Task: estimate the r2SCAN+rVV10 result for one N2 molecule in regular-density glassy SiO₂ (structure created by bond switching) (saddle-point configuration at one amorphous cell's Si7O7 ring bottleneck, nearest atom 2.32 Å from the center in the gas-free matrix, minimum penetrant–matrix distance N–O 2.53 Å) (remark: the glass is a bond-switching model).
Answer: maximum guest harmonic frequency in the frozen-host approximation 2470 cm⁻¹, rigid-host harmonic frequency ω of guest mode 2 (in descending order of frequency) 320 cm⁻¹, 3rd highest harmonic frequency of the guest (host atoms fixed) 300 cm⁻¹, 4th highest harmonic eigenfrequency of the guest with the glass immobilised 180 cm⁻¹ and 5th highest harmonic eigenfrequency of the guest with the glass immobilised 150 cm⁻¹